DFT results

Crystal; Space group; Case; Method; Remark; Result
α-cristobalite SiO2(101) with a single-silanol density of 4.9 nm⁻²; -; "band of the O-H stretch of OH bonded to Si (the lower in wavenumber of 2 such; one mode per cell) at the reacting site after the step Hf-O-H* + HfCl4 → Hf-O-HfCl3* + HCl (earlier: HfCl4 binds at O-H and loses Cl as HCl, then H2O replaces the grafted group's Cl with OH, releasing HCl (three times)), simulation cell of 1.6 nm²"; rev-vdW-DF2; "such values missed their lab check in r2SCAN+rVV10; the product may have lower forms"; harmonic normal-mode frequency 3600 cm-1
Si(001)-(2×1) slab with the remaining surface sites passivated by hydrogen; -; "band of the scissor of GeH2 bonded to two Si (one mode per cell) at the reacting site before the step Cl* + H* → HCl(g) (with both atoms from the first of two neighbouring top atoms that aren't dimerised (SiH-Cl and GeH-H); each site atom also has an outer H), simulation cell of 2.4 nm²"; r2SCAN+rVV10; -; "harmonic normal-mode frequency 844 cm-1; harmonic frequency with H replaced by D 601 cm-1"
β-Si3N4(0001) (NH2: 6.0 nm⁻², NH: 6.0 nm⁻²); -; band of the antisymmetric Si-N stretch of NH bonded to two Si (one mode per cell) at the reacting site after the step N-H* + SiMe3(NMe2) → N-SiMe2(NMe2)* + CH4, simulation cell of 1.5 nm²; rev-vdW-DF2; "such values missed their lab check in r2SCAN+rVV10; the product may have lower forms"; harmonic normal-mode frequency 954 cm-1
pristine m-HfO2(-111) surface; -; "band of the umbrella of CH3 bonded to N (mixed with the antisymmetric deformation of CH3 bonded to N; 2 modes per cell) at the reacting site after the step SiMe3(NMe2) → SiMe3* + NMe2*, simulation cell of 1.3 nm²"; r2SCAN+rVV10; "such values missed their lab check in r2SCAN+rVV10; the product may have lower forms"; "intensity-weighted band center in the harmonic approximation 1434 cm-1; harmonic frequency with H replaced by D 1062 cm-1"
otherwise H-covered Ge(001)-2×1; -; band of the rock of SiH3 bonded to Ge (4 modes per cell) at the reacting site after the step Si2H6(g) → SiH3* + SiH3* (at the two atoms of one dimer (bare Ge and bare Ge)), 2.6 nm² cell; rev-vdW-DF2; the product may have lower forms; intensity-weighted band center in the harmonic approximation 480 cm-1
gaseous AuI2⁺; -; triplet, cation of: gold diiodide; ωB97X-D3(BJ); a ground state's spin is unsure; "ω_harm (mode 1 of 4, numbered by increasing wavenumber) 43 cm-1; ω_harm (mode 2 of 4, numbered by increasing wavenumber) 44 cm-1; ω_harm (mode 3 of 4, numbered by increasing wavenumber) 155 cm-1; ω_harm (mode 4 of 4, numbered by increasing wavenumber) 213 cm-1"
hydroxylated α-Al2O3(0001), with 15.3 bridging OH per nm²; -; "band of the bend of OH bonded to two Al (the 3rd highest in wavenumber of 4 such; 2 modes per cell) at the reacting site before the step O-H* + SiMe3Cl → O-SiMe3* + HCl, 1.4 nm² cell"; HSE06-D3(BJ); "such values missed their lab check in r2SCAN+rVV10; less sure, as it couples to atoms that were held"; intensity-weighted band center in the harmonic approximation 819 cm-1
4H-SiC; P63mc; Mg on Si's site next to Mg on Si's site, 4H polytype, charge -1, C1 but nearly Cs symmetry, local vibrational mode: the highest of 3, mostly of atoms other than the defect's Mg, in a phonon gap; DFT (r2SCAN); "its lab check passed, but had no case like this; the ground state's spin is unsure; a nearby empty level may soften the modes too much"; "mode frequency (harmonic) 708 cm-1; harmonic vibrational wavenumber after ²⁴Mg → ²⁶Mg substitution of the defect Mg atom 706 cm-1; harmonic frequency with ¹³C replacing one ¹²C atom 2.06 Å from the defect's Mg 690 cm-1"